First-principles data

We ran r2SCAN + Boltzmann transport with a constant mean free path on Y₄C₅ (Pbam, orthorhombic) (r2SCAN-optimized geometry with lattice parameters c < a < b) (remark: this method missed its lab check) and found that its apparent charge-carrier density from the modulus of the mean Hall constant at 295 K is 4.13 ×10²² cm⁻³ and its μ_H/λ at 295 K (mean free path λ in nm) is 0.713 cm²/Vs.
When an isolated pair of neutral Cl and Sc atoms (lowest electronic state found, relative to the separate atoms) is calculated with scalar-relativistic ωB97M-V (remark: not checked against measurements), the interaction potential at an internuclear distance of 1.6 Å is 3.082 eV, the interaction potential at an internuclear distance of 1.8 Å is -1.931 eV and the interaction potential at an internuclear distance of 2 Å is -3.969 eV.
When Ti on Hf's site next to interstitial H in monoclinic HfO2 (P21/c) (charge 0, spin 1/2, about C1 symmetry, nucleus: O with 1 H at 0.99 Å, 1 Ti at 2.15 Å and 2 Hf at 2.18 to 2.25 Å, 2.15 Å from the atom with the most spin) is calculated with PBEsol on HSE06 geometries, the isotropic ¹⁷O hyperfine constant A_iso is 3.19 MHz, the ¹⁷O axial hyperfine parameter b with A∥ = a + 2b is -0.89 MHz, the electric quadrupole interaction constant eQV_zz/h of O-17 is -5.37 MHz and the atomic spin population (Voronoi partitioning) is 0.006 electrons.
When the reaction Mo(N(CH3)2)4* → Mo(CH3NCH2)(N(CH3)2)3* + H* on Mo(110) is calculated with rev-vdW-DF2 (remark: this method puts whole depositions too far uphill), the reaction energy with each species adsorbed separately is -1.20 eV.